Within MACE-MPA-0 (machine-learned potential), Ba<sub>2</sub>Mn<sub>3</sub>As<sub>2</sub>O<sub>2</sub> (space group I-4m2) (-3% uniaxial strain along [110]) is found to have a volume per atom of 21 Å³/atom.

Within MACE-MPA-0 (machine-learned potential), PbZnAsI (space group Pmm2) is found to have a softest optical mode frequency at q = 0 (negative if unstable) of 34.41 cm-1.

A sheet of MoReS2Se2 was studied in DFT (r2SCAN), where its electronic density of states near the Fermi level (within about 0.2 eV) equals 0.451 states/eV per atom.

GeSc<sub>2</sub>TiO<sub>6</sub> (space group R3) (+2% biaxial strain in the (0001) plane) was studied in DFT (LDA) (remark: doubtful), where its harmonic mean of the directional hole effective masses equals 6.285 m_e.

Within DFT (PBE), In2Si2O7 (space group Fd-3m) (on the lattice of In2Ge2O7) is found to have a CBM effective mass of 0.20 m_e.

MgZnBr<sub>4</sub> (space group Cmmm) was studied in RPBE, where its volume per atom equals 30 Å³/atom.

Within DFT (PBEsol), L12 NbIr<sub>3</sub> is found to have a bulk elastic modulus of 346 GPa.

Within PW91, CoCuGaSb (space group Pmc21) (-2% biaxial strain in the (001) plane) is found to have an electronic density of states near the Fermi level (within about 0.2 eV) of 0.335 states/eV per atom.

SrCaO<sub>2</sub> (space group R-3m) (-1.2% uniaxial strain along [0001]) was studied in HSE06+D4, where its theoretical minimum vertical band gap equals 5.190 eV.

Within HSE06@PBE, InB<sub>5</sub>N<sub>6</sub> (space group P-62m) (at 4 GPa) is found to have a theoretical E<sub>gap</sub> of 3.2 eV.

Within revTPSS, cubic lead zirconate (remark: doubtful) is found to have a harmonic mean of the directional hole effective masses of 0.453 m_e.

Within DFT (PBE), Ge2SiN4 (space group Imma) (-2% biaxial strain in the (001) plane) is found to have a theoretical minimum vertical band gap of 2.377 eV.

Lu<sub>2</sub>ScInN<sub>4</sub> (space group I-4m2) (-2.25% biaxial strain in the (110) plane, other dimensions held) was studied in DFT (PBEsol), where its mean distance to the closest neighbouring atom equals 2.240 Å, its smallest first-neighbour distance of scandium equals 2.209 Å and its maximum distance from Sc to its first-shell neighbors equals 2.298 Å.

Within rev-vdW-DF2, MnFeSe2 (space group P-4m2) is found to have an electronic density of states near the Fermi level (within about 0.2 eV) of 0.859 states/eV per atom, a mean magnitude of the group velocity on the Fermi surface of 2.406 10⁵ m/s, a spin polarization near the Fermi level of 7.00 % and a highest spin moment of any atom of 1.682 Bohr magnetons.

Within PBEsol+U, Co<sub>2</sub>CO (space group P-6m2) (on the lattice of Cr2CO) is found to have an electronic density of states near the Fermi level (within about 0.2 eV) of 0.279 states/eV per atom, a mean magnitude of the group velocity on the Fermi surface of 3.840 10⁵ m/s, a spin polarization near the Fermi level of 25.40 % and a highest spin moment of any atom of 1.871 Bohr magnetons.

Within r2SCAN+D3(BJ), ZrTiCl8 (space group P2) (+0.5% biaxial strain in the (001) plane) is found to have a ΔE vs. the undeformed cell of -0.037 meV/atom and a direction-averaged in-plane stress σ<sub>ip</sub> (positive for tension) of 0.208 GPa.

Nb<sub>2</sub>O<sub>5</sub> (niobium pentoxide) (space group Pbam) was studied in DFT (PBEsol), where its bulk elastic modulus equals 21 GPa.

Fe<sub>5</sub>Pt<sub>3</sub>Ni<sub>2</sub> (space group P4/mmm) was studied in AM05 (remark: doubtful: it includes the strain energy of another functional's geometry), where its formation energy equals -0.1 eV atom⁻¹.

Within r2SCAN+rVV10, WSiC2 (space group P3m1) is found to have an electronic density of states near the Fermi level (within about 0.4 eV) of 0.317 states/eV per atom.

Within RPBE, NbCu<sub>5</sub> (space group R-3c) (remark: doubtful: it includes the strain energy of another functional's geometry) is found to have a formation energy of 0.2 eV atom⁻¹.

Within DFT (r2SCAN), CaNi<sub>3</sub>Ti<sub>4</sub>O<sub>12</sub> (space group Im-3) is found to have a net magnetization of 0.3 Bohr magnetons per atom.

CaF<sub>2</sub> (calcium fluoride) (space group Fm-3m) (+2% uniaxial strain along [001]) was studied in DFT (PBEsol), where its ΔE vs. the undeformed cell equals 2.004 meV/atom and its uniaxial stress (tension positive) equals 2.830 GPa.

Within DFT (r2SCAN), LuGa<sub>2</sub>AlO<sub>6</sub> (space group R3) is found to have a bulk elastic modulus of 200 GPa.

InGa<sub>3</sub>Sb<sub>4</sub> (space group Pm) was studied in DFT (PBE), where its volume per atom equals 32 Å³/atom.